Computed values

rubidium lithium vanadium fluoride (Rb2LiVF6) [Fm-3m] | r²SCAN+U shifted to the HSE06 gap | threshold energy for direct absorption of 10 per micrometer: 7.37 eV | α_direct at λ = 589 nm: 0.00 per μm | theoretical maximum power conversion efficiency of a 0.5 μm thick solar cell from direct absorption: 0.3 %
K3TeO4F [P-43m] | r²SCAN shifted to the HSE06 gap | threshold energy for direct absorption of 10 per micrometer: 5.76 eV | α_direct at λ = 589 nm: 0.00 per μm | theoretical maximum power conversion efficiency of a 0.5 μm thick solar cell from direct absorption: 0.0 %
pyrochlore Sn2Bi2O7 | r²SCAN shifted to the HSE06 gap | threshold energy for direct absorption of 10 per micrometer: 4.79 eV | α_direct at λ = 589 nm: 0.00 per μm | theoretical maximum power conversion efficiency of a 0.5 μm thick solar cell from direct absorption: 0.0 %
La2CoScO6 [Fm-3m] | r²SCAN+U shifted to the HSE06 gap | threshold energy for direct absorption of 10 per micrometer: 5.07 eV | α_direct at λ = 589 nm: 0.00 per μm | theoretical maximum power conversion efficiency of a 0.5 μm thick solar cell from direct absorption: 0.0 %